First-principles data

Task: estimate the GAM result for AgIn2AsSe2 (I-4m2).
Answer: volume per atom 31.0 Å³ per atom

Task: estimate the AM05+SOC result for the Mn_Mg defect (site 2 of 5) in Mg15Bi intermetallic (P-6m2, No. 187) (substituted fraction x = 1/30).
Answer: N(E) within ~0.4 eV of E_F 0.469 states/eV per atom, cell spin magnetic moment 3.435 μB, maximum site-projected spin moment 3.667 μB and maximum magnitude of the site-projected orbital moment 0.013 μB

Q: What does N12 give for the (10-11) surface of Y2Pt6P (R-3m) (14.0 Å film)?
A: The WF is 3.82 eV.

Task: estimate the r2SCAN result for the (001) facet of PtNi2 intermetallic (I41/amd, No. 141) (16.5-Å-thick slab).
Answer: specific surface energy 2.08 J/m2